Calculated properties

compound & case & functional & remark & transition level above valence band of 4H-SiC (+1/-1) [eV] \\
\hline
V_Si near the interface of SiO$_2$ on the polar faces of 4H-SiC & SiO$_2$ on carbon-face (000$\bar{1}$) 4H-SiC, site in the SiC 3.8 Å away from interface 2, with 4 nearest-neighbour C & r2SCAN meta-GGA & one site in one model; a metastable level in HSE06; the defect moves or rebonds away from this site; the same calculation in HSE06 missed its lab check & 1.44 \\